compound, symmetry, method, modulus of rigidity (G) [GPa], elastic modulus (E) [GPa]
KHf2Ta3N6, P-6m2, r2SCAN, 127, 320
CuGa5Ti2, P4/mmm, r2SCAN, 75, 187